{"compound": "MgZnTe2", "space_group": "R3m, rhombohedral", "system": "+0.75% biaxial strain in the (0001) plane", "method": "DFT-PBEsol", "energy relative to the unstrained cell [meV/atom]": 0.609, "mean in-plane stress, positive in tension [GPa]": 0.570}
{"compound": "KAg3ZrSe4", "space_group": "P-43m, cubic", "system": "+1.6% uniaxial strain along [110], other dimensions held", "method": "DFT-PBEsol", "energy relative to the unstrained cell [meV/atom]": 0.932, "uniaxial stress, positive in tension [GPa]": 0.646}
{"compound": "PdSe2", "space_group": "P21/c", "system": "-2% biaxial strain in the (001) plane", "method": "optB88-vdW", "energy relative to the unstrained cell [meV/atom]": 2.509, "mean in-plane stress, positive in tension [GPa]": -0.957}
{"compound": "antifluorite Mg2Si", "system": "-1.5% biaxial strain in the (110) plane", "method": "DFT-PBEsol", "energy relative to the unstrained cell [meV/atom]": 4.075, "mean in-plane stress, positive in tension [GPa]": -2.111}
{"compound": "NbPt", "space_group": "Amm2", "system": "+0.5% uniaxial strain along [001]", "method": "PET-MAD-S 1.6 (machine-learned potential)", "energy relative to the unstrained cell [meV/atom]": 0.162, "uniaxial stress, positive in tension [GPa]": 0.670}
{"compound": "Rb2SrCd2S4", "space_group": "C2/m, monoclinic", "system": "-1% biaxial strain in the (001) plane", "method": "r2SCAN+D3(BJ)", "energy relative to the unstrained cell [meV/atom]": 1.244, "mean in-plane stress, positive in tension [GPa]": -0.717}
{"compound": "wurtzite AlN", "space_group": "P63mc, hexagonal", "system": "+0.75% shear strain between [0001] and [1-100]", "method": "DFT (r2SCAN)", "energy relative to the unstrained cell [meV/atom]": 0.222, "shear stress [GPa]": 0.930}
{"compound": "2H-GaP", "system": "-1.5% biaxial strain in the (11-20) plane", "method": "DFT-PBEsol", "energy relative to the unstrained cell [meV/atom]": 5.785, "mean in-plane stress, positive in tension [GPa]": -2.861}
{"compound": "In3Al3Sb2As4", "space_group": "P3m1, trigonal", "system": "-3% biaxial strain in the (11-20) plane", "method": "SG4", "energy relative to the unstrained cell [meV/atom]": 17.31, "mean in-plane stress, positive in tension [GPa]": -3.360}
{"compound": "MgSn5", "space_group": "P-62m, hexagonal", "system": "+1.5% uniaxial strain along [0001]", "method": "DFT-PBEsol", "remark": "doubtful", "energy relative to the unstrained cell [meV/atom]": 1.345}
{"compound": "half-Heusler ZrRhBi", "system": "-2% biaxial strain in the (001) plane", "method": "optB88-vdW", "energy relative to the unstrained cell [meV/atom]": 11.67, "mean in-plane stress, positive in tension [GPa]": -4.253}
{"compound": "InAl3Sb2P2", "space_group": "P3m1", "system": "+1% uniaxial strain along [1-100]", "method": "revTPSS", "energy relative to the unstrained cell [meV/atom]": 0.635, "uniaxial stress, positive in tension [GPa]": 0.854}